Compound & Space group & Case & Functional & Result \\
\hline
ZrS₂ & - & ultrathin sheet, +1.5% in-plane biaxial strain & GFN1-xTB (tight binding) & total energy per atom referenced to zero strain 3.694 meV/atom; mean in-plane 2D stress (positive = tensile) 0.925 N/m \\
Ga₃AlN₂P₂ & Cmm2 & under biaxial strain of +1.2% in the (001) plane & MACE-MPA-0 (machine-learned potential) & total energy per atom referenced to zero strain 1.498 meV/atom; average of the two in-plane principal stresses (tension taken as positive) 1.265 GPa \\
CoNi₄Si₁₀ & I4/mmm & ε = -3% along [100], all other strain components zero & SevenNet-l3i5 (machine-learned potential) & total energy per atom referenced to zero strain 7.869 meV/atom; uniaxial tensile stress (negative in compression) -6.558 GPa \\
PbCdSSe & P3m1 & uniaxial strain ε = +0.5% along [112̄0] & PET-MAD-S 1.6 (machine-learned potential) & total energy per atom referenced to zero strain 0.086 meV/atom; uniaxial tensile stress (negative in compression) 0.253 GPa \\